Simulation summary

Si:V (Fd-3m, 3.12 at.% substitutional, N_V = 1.5×10²¹ cm⁻³) (non-SOC calculation, ordered array of neutral impurities, host at its undoped r2SCAN lattice constants) was studied in r2SCAN (remark: not checked against measurements; its carriers are neither clearly free nor bound; the valence band edge is ill-defined), where its mean energy of the majority-spin V d level in the conduction band (above the valence band edge) equals 1.30 eV, its bottom of the majority-spin V d level in the conduction band (above the valence band edge) equals 0.91 eV, its top of the majority-spin V d level in the conduction band (above the valence band edge) equals 1.95 eV, its filling of the majority-spin V d level in the conduction band equals 0.0 % and its share on V of the majority-spin V d level in the conduction band equals 53 %.